DFT results

We ran r²SCAN+rVV10 on w-ZnO ((0001) thin film under +1% biaxial strain) (remark: not checked against measurements) and found that its ε⊥^S (static, E ⊥ c) is 8.90 and its clamped static relative permittivity along the c axis is 9.77.
We ran DFT-PBEsol on Mg-doped wurtzite ZnO with Mg on 33.3% of cation sites (cell and ions relaxed to zero stress, single Zn32Mg16O48 SQS cell) (remark: not checked against measurements) and found that its ε⊥^S (static, E ⊥ c) is 7.99 and its clamped static relative permittivity along the c axis is 9.02.
When Sb-doped wurtzite AlN with Sb on 33.3% of cation sites (cell and ions relaxed to zero stress, single Al32Sb16N48 SQS cell) is calculated with DFT-PBEsol (remark: the gap is narrow, which makes responses unsure; linear only in small fields), the ε⊥^S (static, E ⊥ c) is 34.00 and the clamped static relative permittivity along the c axis is 33.10.
When In-doped wurtzite AlN with In on 8.33% of cation sites ((0001) film, +2% epitaxial strain, one Al44In4N48 SQS supercell) is calculated with DFT-PBEsol (remark: not checked against measurements), the ε⊥^S (static, E ⊥ c) is 9.00 and the clamped static relative permittivity along the c axis is 10.61.
We ran DFT-HSE06 on wurtzite Al0.67Sc0.33N with Lu on 2.08% of the cation sites (stress-free, one quasi-random Al31Sc16LuN48 cell) and found that its ε⊥^S (static, E ⊥ c) is 9.31 and its clamped static relative permittivity along the c axis is 12.87.
When Sc-doped wurtzite GaN with Sc on 16.7% of cation sites ((0001) film, +1% epitaxial strain, one Ga40Sc8N48 SQS supercell) is calculated with r²SCAN+rVV10 (remark: not checked against measurements), the ε⊥^S (static, E ⊥ c) is 10.37 and the clamped static relative permittivity along the c axis is 12.07.
We ran DFT-PBEsol on (Mg, Zr)-codoped w-AlN with Mg on 8.33% and Zr on 8.33% of cation sites ((0001) film, +3% epitaxial strain, one Al40Mg4Zr4N48 SQS supercell) (remark: not checked against measurements) and found that its ε⊥^S (static, E ⊥ c) is 9.68 and its clamped static relative permittivity along the c axis is 13.60.
When (Ca, Ti)-codoped w-GaN with Ca on 16.7% and Ti on 16.7% of cation sites ((0001) film, +2% epitaxial strain, one Ga32Ca8Ti8N48 SQS supercell) is calculated with DFT (LDA) (remark: not checked against measurements), the ε⊥^S (static, E ⊥ c) is 12.68 and the clamped static relative permittivity along the c axis is 14.87.
We ran DFT-r2SCAN on wurtzite ZnO with Hf on 4.17% of the cation sites and compensating vacancies on 4.17% of the cation sites (stress-free, one quasi-random Zn44Hf2O48 cell) (remark: not checked against measurements) and found that its ε⊥^S (static, E ⊥ c) is 9.07 and its clamped static relative permittivity along the c axis is 10.94.
When wurtzite Al0.75Sc0.25N with Gd on 8.33% of the cation sites (stress-free, one quasi-random Al32Sc12Gd4N48 cell) is calculated with r²SCAN+rVV10, the ε⊥^S (static, E ⊥ c) is 9.83 and the clamped static relative permittivity along the c axis is 13.34.
We ran r²SCAN+rVV10 on wurtzite AlN with Mg on 16.7% of the cation sites and Zr on 16.7% of the cation sites ((0001) film at +1% biaxial strain, one quasi-random Al32Mg8Zr8N48 cell) (remark: not checked against measurements) and found that its ε⊥^S (static, E ⊥ c) is 9.57 and its clamped static relative permittivity along the c axis is 13.45.
When Gd-doped wurtzite AlN with Gd on 16.7% of cation sites ((0001) film, +3% epitaxial strain, one Al40Gd8N48 SQS supercell) is calculated with DFT (LDA) (remark: not checked against measurements), the ε⊥^S (static, E ⊥ c) is 10.26 and the clamped static relative permittivity along the c axis is 12.92.
We ran DFT-PBEsol on Mg-doped wurtzite ZnO with Mg on 50% of cation sites ((0001) film, 0% epitaxial strain, one Zn24Mg24O48 SQS supercell) (remark: not checked against measurements) and found that its ε⊥^S (static, E ⊥ c) is 7.29 and its clamped static relative permittivity along the c axis is 8.43.
We ran DFT-HSE06 on Ca-doped wurtzite ZnO with Ca on 16.7% of cation sites (cell and ions relaxed to zero stress, single Zn40Ca8O48 SQS cell) (remark: not checked against measurements) and found that its ε⊥^S (static, E ⊥ c) is 8.02 and its clamped static relative permittivity along the c axis is 9.47.
When wurtzite GaN with Li on 4.17% of the cation sites and Zr on 8.33% of the cation sites (stress-free, one quasi-random Ga42Zr4Li2N48 cell) is calculated with DFT-HSE06 (remark: not checked against measurements), the ε⊥^S (static, E ⊥ c) is 9.95 and the clamped static relative permittivity along the c axis is 11.61.
We ran DFT (LDA) on wurtzite GaN with Zn on 16.7% of the cation sites and Zr on 16.7% of the cation sites ((0001) film at +2% biaxial strain, one quasi-random Ga32Zn8Zr8N48 cell) (remark: not checked against measurements) and found that its ε⊥^S (static, E ⊥ c) is 12.15 and its clamped static relative permittivity along the c axis is 17.49.